Computed values

When a surface Si atom (bonded to 3 Si, and to N of the adsorbate; 0.2 Å below the adsorbate-free surface's top heavy atom) beside intact adsorbed SiMe3(NHSiMe3) on clean Si(100)-p(2×2) surface with asymmetric dimers (adsorbate coverage of 0.85 per nm²) is calculated with r²SCAN+rVV10 (remark: at best metastable, as a reacted form is lower), the minimum Si–Si bond length is 2.38 Å, the maximum Si–Si bond length is 2.41 Å and the interatomic distance of the Si-N bond (substrate to adsorbate) is 1.98 Å.